Computed values

Co₄NbV₃ [I4/mmm] / r2SCAN meta-GGA / lowest optical phonon at the zone centre (negative if imaginary): 91.50 cm⁻¹
Mg₄IrCu [I422], at 2.5 GPa / HSE06 hybrid DFT / lowest optical phonon at the zone centre (negative if imaginary): 107.4 cm⁻¹
Ag₂CdGeS₃Se [Cm] / SevenNet-0 (machine-learned potential) / lowest optical phonon at the zone centre (negative if imaginary): 37.11 cm⁻¹
Ca2InO3Cl [P4/nmm] / r2SCAN+D3(BJ) / lowest optical phonon at the zone centre (negative if imaginary): -154.4 cm⁻¹ / mean electronic relative permittivity: 3.594 / long-wavelength refractive index (mean over directions): 1.896
In4Se3S2 [C2/m] / DFT (PBEsol) / lowest optical phonon at the zone centre (negative if imaginary): 56.26 cm⁻¹
ZrSnSSe3 [P3m1], at 2 GPa / r2SCAN+D3(BJ) / lowest optical phonon at the zone centre (negative if imaginary): 30.71 cm⁻¹
Au₂CdI₄ [I4̄2m] / HSE06 hybrid DFT / lowest optical phonon at the zone centre (negative if imaginary): 11.05 cm⁻¹
V₆In₂N [Fm3̄m] / PET-OMAD-S (machine-learned potential) / lowest optical phonon at the zone centre (negative if imaginary): 106.0 cm⁻¹
Au₂ZnSiS₂Te₂ [C2] / PET-OMat-S (machine-learned potential) / lowest optical phonon at the zone centre (negative if imaginary): 24.88 cm⁻¹
Na₂La₄Ta₂S₁₁O [P1] / DFT (PBEsol) / lowest optical phonon at the zone centre (negative if imaginary): 42.48 cm⁻¹ / mean electronic relative permittivity: 8.243 / long-wavelength refractive index (mean over directions): 2.871
Cd2ZnSeTe2 [Cm] / PET-MAD-S 1.6 (machine-learned potential) / lowest optical phonon at the zone centre (negative if imaginary): 40.45 cm⁻¹ / mean lattice thermal conductivity at 300 K: 5.340 W/(m K) / mean lattice thermal conductivity at 300 K with a single isotope of each element: 5.433 W/(m K)
HgCu [P6̄m2] / PET-OMAD-S (machine-learned potential) / lowest optical phonon at the zone centre (negative if imaginary): 86.00 cm⁻¹
SnSi₃Ge₆ [Cm], +1.12% shear strain between [010] and [100] / SevenNet-0 (machine-learned potential) / lowest optical phonon at the zone centre (negative if imaginary): 59.14 cm⁻¹
MgS (magnesium sulfide) [P4₂/mnm] / r2SCAN meta-GGA / lowest optical phonon at the zone centre (negative if imaginary): 59.12 cm⁻¹ / mean lattice thermal conductivity at 300 K: 20.15 W/(m K) / lattice thermal conductivity across the c axis at 300 K: 17.79 W/(m K) / lattice thermal conductivity along the c axis at 300 K: 24.86 W/(m K) / mean lattice thermal conductivity at 300 K with a single isotope of each element: 20.86 W/(m K)
Rb₂GaScO₄ [P2/m] / MACE-MPA-0 (machine-learned potential) / lowest optical phonon at the zone centre (negative if imaginary): 76.21 cm⁻¹
NiPtPd8Bi2 [C2/m] / DFT (PBEsol) / lowest optical phonon at the zone centre (negative if imaginary): 71.29 cm⁻¹